Simulation summary

[HSE06 on r²SCAN geometries] amorphous InGaZnO4, O atom (bonded to 2 In, 1 Ga and 1 Zn; to 1 In, 1 Ga and 1 Zn without the defect; 2.84 Å from the defect) at interstitial H (charge -1; as H on metal; nearest metals Ga at 1.6 Å, Zn at 2.9 Å, Ga at 3.2 Å, In at 3.2 Å and Ga at 3.3 Å) (remark: such values missed their lab check; a learned potential made the glass; usually not the lowest form at this charge): ¹⁷O quadrupolar coupling constant C_Q = 4.75 MHz